{"compound": "ZrCr2SiC4", "space_group": "P3m1, #156", "method": "MS-PBEl", "average DOS within approximately ±0.2 eV of the Fermi level [states/eV per atom]": 0.468}
{"compound": "KZn4As3", "space_group": "P4/mmm, #123", "method": "r2SCAN", "calculated minimum direct energy gap [eV]": 0.388}
{"compound": "Rb2ScSbSe4", "space_group": "P2/m, #10", "method": "r2SCAN", "average Se-site bond length (3 nearest neighbors) [angstrom]": 2.827}
{"compound": "La2NiSb", "space_group": "Pnma", "method": "PET-OMat-S (machine-learned potential)", "remark": "without LO-TO splitting", "highest optical phonon frequency at Γ [cm^-1]": 172}
{"compound": "zinc-blende HgSe", "system": "shear strain of +3% between the [001] and [110] directions", "method": "r2SCAN", "strain-induced change in total energy [meV/atom]": 1.707, "shearing stress [GPa]": 0.628}
{"compound": "Al4W5", "space_group": "I4/mmm, #139", "method": "MACE-MPA-0 (machine-learned potential)", "atomic volume [Å^3/atom]": 15}
{"compound": "ScIrCoSn", "space_group": "F-43m", "method": "PBEsol", "formation energy per atom [eV/atom]": -0.6}
{"compound": "Pd2CuGe", "space_group": "Fm-3m, #225", "method": "SevenNet-l3i5 (machine-learned potential)", "lowest optical-branch frequency at the BZ center (negative for an imaginary mode) [cm^-1]": 103.0}